When an O atom (neighbours Zn at 1.90 Å (which has 4 O), In at 2.08 Å (4 O), Zn at 2.16 Å (4 O), In at 2.23 Å (5 O); 3.98 Å from the defect) at an O vacancy (charge +2; the missing O was bonded to 3 In and 1 Zn; nearest metals In at 2.4 Å, In at 2.6 Å, Zn at 2.8 Å, In at 3.2 Å and Zn at 3.3 Å) in amorphous InGaZnO4 of low density (5.24 g/cm³) is calculated with r2SCAN with half a core hole (remark: such values missed their lab check; a learned potential made the glass; includes a lasting rearrangement of the glass), the shift in the O K-edge absorption threshold with respect to the same atom without the defect is 0.31 eV and the change in oxygen K-edge X-ray absorption centroid energy from that of the same atom without the defect is -0.13 eV.